Calculated properties

At the PET-OMat-S+D3(BJ) (machine-learned potential) level, orthorhombic Ga3PAsSb (space group Imm2) ((001) in-plane biaxial strain of +1%, no out-of-plane cell relaxation) shows a strain energy Es of 2.092 meV per atom and a mean in-plane normal stress in the tension-positive convention of 1.365 GPa.

According to LAK, wurtzite InN (space group P63mc) (-0.75% biaxial strain in the (0001) plane) has a strain energy Es of 1.512 meV per atom and a mean in-plane normal stress in the tension-positive convention of -1.913 GPa.